Computed values

crystal; system; theory; remark; slab energy in excess of the bulk crystal divided by the total area of both surfaces [J/m2]; energy above the bulk monoclinic (P21/c) polymorph [meV per cation]; size of the vacuum-level shift from one face to the other [eV]
T-phase (P42/nmc) HfO2 (110) film with 2 layers of metal ions and vacuum on both sides; indexed on a 3.6 × 3.6 × 5.2 Å cell, in-plane lattice relaxed, with areas as cut, bare, held to its symmetry; r2SCAN on r2SCAN+rVV10 geometries; "not checked against measurements; the film left that phase as it relaxed, and what it became depends on the search"; 2.424; 2114.8; 0.00